First-principles data

When monoclinic Ca2Sn3O8 (C2/m, no. 12) is calculated with DFT-HSE06, the computed smallest valence-to-conduction band separation at the same k-point is 4.60 eV.